First-principles data

Crystal; Space group; System; Theory; Conduction-electron plasma energy [eV]
monoclinic ordered K0.5Na0.5Cu2S2; P2/m; -; r2SCAN, from the optical spectrum; 3.00
hexagonal Li5N3Ni3; P-62m; wavelength: 633, thickness: 10; PBE, from the optical spectrum; 4.87